Computed values

| compound | system | method | result |
|---|---|---|---|
| entrance-channel complex of the gas-phase ZnCl₂ + CH₃OH → Zn(CH₃O)Cl + HCl protolysis | singlet | ωB97X-D3(BJ) | H–Cl distance (bond formed in the reaction) 3.12 angstrom; MBO of the H–Cl bond that forms in the reaction 0.00 |
| pre-reaction complex of the gas-phase silylation MoCl₄ + SiH₄ → Mo(SiH₃)Cl₃ + HCl | triplet | ωB97X-D3(BJ) | H–Cl distance (bond formed in the reaction) 2.63 angstrom; MBO of the H–Cl bond that forms in the reaction 0.00 |
| reactant complex of the gas-phase protolysis Ni(tmeda)Cl2 + HCOOH → Ni(tmeda)(HCOO)Cl + HCl | triplet; tmeda: tetramethylethylenediamine | ωB97X-D3(BJ) | H–Cl distance (bond formed in the reaction) 2.01 angstrom; MBO of the H–Cl bond that forms in the reaction 0.17 |
| product complex of the gas-phase reaction HCl + Si(OH)3(Si(OH)3) → SiH(OH)3 + SiCl(OH)3 | singlet; second reactant: a molecular model of an oxygen vacancy, which is an Si-Si bond; surface modeled: silica | ωB97X-D3(BJ) | H-Cl internuclear distance for the bond broken in going from reactants to products 5.11 angstrom; H–Cl Mayer BO (bond cleaved in the reaction) 0.00; Si–Si distance (breaking bond) 4.38 angstrom; MBO(Si–Si), bond broken by the reaction 0.00; H–Si distance (bond formed in the reaction) 1.48 angstrom; MBO of the H–Si bond that forms in the reaction 0.96 |
| activated complex of the gas-phase reaction between SiCl(CH₃)₃ and Si(OH)(OSiH₃)₃ yielding Si(CH₃)₃(OSi(OSiH₃)₃) and HCl | singlet path; second reactant: a molecular model of a lone silanol; surface modeled: silica | ωB97X-D3(BJ) | forming H–Cl bond length 2.00 angstrom; MBO(H···Cl) for the bond being formed 0.16 |
| first-order saddle point on the gas-phase protolysis pathway from RhCl₃ + HCOOH to Rh(HCOO)Cl₂ + HCl | triplet path | ωB97X-D3(BJ) | forming H–Cl bond length 1.34 angstrom; MBO(H···Cl) for the bond being formed 0.82 |
| transition state of the gas-phase addition MoO2(acac)2 + HCl → MoO(acac)2(OH)Cl | singlet path; acac: acetylacetonate | ωB97X-D3(BJ) | H···Cl separation in the bond undergoing cleavage 1.88 angstrom; Mayer bond order (MBO) of the H–Cl bond being broken 0.24; forming Mo–Cl bond length 3.19 angstrom; MBO(Mo···Cl) for the bond being formed 0.35; forming H–O bond length 1.03 angstrom; MBO(H···O) for the bond being formed 0.73 |
| first-order saddle point on the gas-phase protolysis pathway from WCl₅ + CH₃OH to W(CH₃O)Cl₄ + HCl | doublet path | ωB97X-D3(BJ) | forming H–Cl bond length 1.45 angstrom; MBO(H···Cl) for the bond being formed 0.66 |